{"compound": "gaseous Ti(NH2)3I", "method": "ωB97X-D3(BJ)", "net dipole moment [D]": 3.48}
{"compound": "gaseous Co(C12H15Si)(cod) (C12H15Si has SMILES C[Si](C)(C)[c-]1ccc2ccccc21)", "system": "from the crystal with space group Pbca, 8 formula units per primitive cell", "method": "rev-vdW-DF2", "permanent electric dipole moment (μ) [D]": 0.46, "average Co–C bond length [Å]": 2.072}
{"compound": "gaseous TaH2Cp2(OH)", "method": "ωB97X-D3(BJ)", "net dipole moment [D]": 2.36}
{"compound": "gaseous Ti(C17H29)(C7H7) (C17H29 has SMILES CC(C)(C)c1cc(C(C)(C)C)[c-](C(C)(C)C)c1, C7H7 has SMILES C1=CC=C[CH-]C=C1)", "system": "from the crystal with space group P21/c, 4 formula units per primitive cell, hypothetical packing copied from the Zr analogue", "method": "rev-vdW-DF2", "permanent electric dipole moment (μ) [D]": 2.41, "average Ti–C bond length [Å]": 2.274}
{"compound": "gaseous Sc(OH)2Cl", "method": "ωB97X-D3(BJ)", "net dipole moment [D]": 3.71}